DFT results

compound & symmetry & system & functional & remark & ΔE$_{sub}$ [eV] \\
\hline
Pt$_{2}$B & P6$_{3}$/mmc & substitutional Pd impurity at the Pt site (PdPt), 1 of 16 replaced & r2SCAN & - & -0.08 \\
ZnCd$_{5}$Te$_{6}$ & R3 & substitutional Se impurity at the Te site (SeTe) (site 3 of 4), 1 of 12 replaced & LDA & doubtful: it includes the strain energy of another functional's geometry & -0.35 \\
BaW4O12 & Im-3m & Ti substituting for W, 1 in 8 & OFR2 & doubtful: it includes the strain energy of another functional's geometry & -1.93 \\
CuPdSr$_{2}$As$_{2}$ & P-6m2 & substitutional Ca impurity at the Sr site (CaSr), 1 of 8 replaced & PET-MAD-S 1.6 (machine-learned potential) & - & 0.13 \\
YCuTe2 & P2/m & As substituting for Te (next to 2 Cu), 1 in 16 & PBEsol & doubtful: it includes the strain energy of another functional's geometry & 0.64 \\
HfNi4Al3 & P4/mmm & Pb substituting for Al (site 3 of 3), 1 in 12 & PET-OMat-S (machine-learned potential) & - & 2.43 \\
MoVTa$_{2}$C$_{2}$ & P3m1 & substitutional W impurity at the vanadium site (W$_{V}$), 1 of 4 replaced & PET-OMat-S (machine-learned potential) & - & 0.42 \\
hexagonal VB$_{2}$ & - & substitutional Ni impurity at the vanadium site (Ni$_{V}$), 1 of 8 replaced & PBEsol & - & 3.04 \\
BeLa3LuS7 & P63 & P substituting for S (site 1 of 3), 1 in 14 & PBEsol & - & 3.20 \\
Al$_{5}$Pt$_{11}$ & P2/m & substitutional Ir impurity at the Pt site (IrPt) (site 1 of 7), 1 of 22 replaced & MS0 & doubtful: it includes the strain energy of another functional's geometry & 0.72 \\
ZrTe3 & P21/m & Br substituting for Te (site 3 of 3), 1 in 24 & r2SCAN & doubtful: it includes the strain energy of another functional's geometry & -1.00 \\
SnBePAs & Cc & substitutional B impurity at the Be site (BBe), 1 of 8 replaced & OFR2 & doubtful: it includes the strain energy of another functional's geometry & 1.62 \\